{"formula": "second transition state in the aqueous oxidation of the Si-P bond of SiH2(OH)-PH2 (a cluster model of phosphorus-doped silicon) by H2O2 with F⁻", "case": "3 further explicit waters, etchant at 1 mol/L, its parts already together, multistep oxidation; at this point: P-O forms, Si-P breaks, O-O breaks and 2 H transfers", "xc": "ωB97M-V/SMD//B3LYP-D4", "Si-P Wiberg bond order (bond to the leaving group)": 0.60, "intrinsic atomic orbital charge on the central Si [e]": 1.14, "intrinsic atomic orbital charge on the leaving P [e]": -0.30}